* tetragonal Sc2MnPt3Si4 [#115]: r2SCAN meta-GGA (remark: metallic, and in good metals electrons carry most of the heat) Pugh's ratio B/G 2.60, longitudinal sound velocity 5.17 km/s, transverse speed of sound 2.61 km/s, vm 2.92 km/s, θ_Debye 345 K, minimum lattice thermal conductivity κ_min 0.91 W/m-K
* Y6Sb3AsS2 [C2/m]: r²SCAN+rVV10 (remark: metallic, and in good metals electrons carry most of the heat) Pugh's ratio B/G 1.56, longitudinal sound velocity 5.06 km/s, transverse speed of sound 2.97 km/s, vm 3.30 km/s, θ_Debye 332 K, minimum lattice thermal conductivity κ_min 0.70 W/m-K
* orthorhombic Ti5MoIr6 [#71]: r2SCAN meta-GGA (remark: metallic, and in good metals electrons carry most of the heat) Pugh's ratio B/G 2.21, longitudinal sound velocity 5.45 km/s, transverse speed of sound 2.90 km/s, vm 3.24 km/s, θ_Debye 392 K, minimum lattice thermal conductivity κ_min 1.0 W/m-K
* Sr3SbP [P21/c]: r²SCAN+rVV10 Pugh's ratio B/G 1.79, longitudinal sound velocity 3.88 km/s, transverse speed of sound 2.20 km/s, vm 2.44 km/s, θ_Debye 224 K, minimum lattice thermal conductivity κ_min 0.44 W/m-K
* rhombohedral Ti2MnPtSb2 [#160]: r2SCAN meta-GGA (remark: metallic, and in good metals electrons carry most of the heat) Pugh's ratio B/G 1.86, longitudinal sound velocity 4.71 km/s, transverse speed of sound 2.63 km/s, vm 2.93 km/s, θ_Debye 326 K, minimum lattice thermal conductivity κ_min 0.77 W/m-K
* Zr2Pd4Pt [C2/m]: r2SCAN meta-GGA (remark: metallic, and in good metals electrons carry most of the heat) Pugh's ratio B/G 2.74, longitudinal sound velocity 4.82 km/s, transverse speed of sound 2.39 km/s, vm 2.68 km/s, θ_Debye 313 K, minimum lattice thermal conductivity κ_min 0.82 W/m-K
* orthorhombic Li2La2Ge3 [#63]: r2SCAN meta-GGA (remark: metallic, and in good metals electrons carry most of the heat) Pugh's ratio B/G 1.36, longitudinal sound velocity 4.72 km/s, transverse speed of sound 2.87 km/s, vm 3.17 km/s, θ_Debye 338 K, minimum lattice thermal conductivity κ_min 0.75 W/m-K
* monoclinic Sr4CaYCu4Co2O14 [#12]: r²SCAN+U (remark: metallic, and in good metals electrons carry most of the heat) Pugh's ratio B/G 2.02, longitudinal sound velocity 6.17 km/s, transverse speed of sound 3.37 km/s, vm 3.76 km/s, θ_Debye 479 K, minimum lattice thermal conductivity κ_min 1.3 W/m-K